Simulation summary

[QSGW with the vertex] Mg4PoSe3 (P-6m2): QP energy gap at the vertex-corrected QSGW level = 1.63 eV, minimum direct band gap from QSGW with vertex corrections = 1.63 eV
[r2SCAN+U] vanadium(II) phosphate (P4332), neutral vanadium-site vacancy, V-rich: formation energy = 2.18 eV
[r2SCAN meta-GGA] MnRu2Ga3 (C2): maximum atomic magnetic moment μ_max = 3.74 Bohr magnetons, saturation magnetisation μ_0M_s = 0.00 T, abs(P(EF)) = 0.00 %, lowest energy among non-FM spin configurations, referenced to FM = -26 meV per magnetic atom
[r2SCAN meta-GGA] BeB2O4 (P1): enthalpy of formation = -2.67 eV/atom
[r2SCAN meta-GGA] HfFe (Pm-3m): net spin moment = 0.00 μB per atom
[r2SCAN+rVV10] MnRhBi3 (Cmmm), (010) surface: γ_surf = 0.27 J/m^2
[r2SCANh] MgHfB2O6 (R-3): enthalpy of formation = -3.09 eV/atom
[G0W0@r2SCAN] indium monosulfide (P63/mmc), start: r²SCAN: minimum over k of Ec(k) − Ev(k) in r2SCAN-based G0W0 = 1.94 eV, difference between the direct and fundamental band gaps (G0W0 from r2SCAN) = 0.00 eV [experimental value: InS (β, orthorhombic): smallest direct gap = 2.58 eV]
[r2SCAN meta-GGA] Pt5CoCaSb (P4/mmm): enthalpy of formation = -0.42 eV/atom
[HSE06 hybrid DFT] TaHfLaO6 (Pmn21), no spin: volume per atom = 13.4 Å³ per atom
[DFT (PBEsol)] BaLa11 (P-3m1): bulk modulus K = 25 GPa
[the RPA on formation and cohesion (on r2SCAN's orbitals)] Au3Li (Pm-3m): formation energy from exact exchange plus RPA correlation (EXX+RPA) = -0.33 eV/atom, atomisation energy per atom within the random phase approximation (RPA) = 3.15 eV/atom